According to r²SCAN+rVV10, a wurtzite Al0.67Sc0.33N(0001) film sandwiched between two Pt(111) electrodes under short-circuit boundary conditions (8 cation planes thick, ordered alloy with zigzag chains of the rarer cation, fcc Pt strained to fit the film, abrupt single-domain model, with Sc in place of all the outermost cations at its top interface, polarized toward the top interface, at the interface that the polarization points toward) (remark: not checked against measurements) has an interplanar distance from the film's interfacial cation layer to the nearest electrode plane of 2.55 Å, a buckling of the first electrode layer of 0.03 Å, a net charge of the nearer electrode half by Bader partitioning, normalised to interface area of -4.92 e/nm², an avg. Bader charge, outermost film N of -1.85 e and a maximum vertical offset Δz of the film's N from its outermost cations (positive toward the electrode) of -0.72 Å.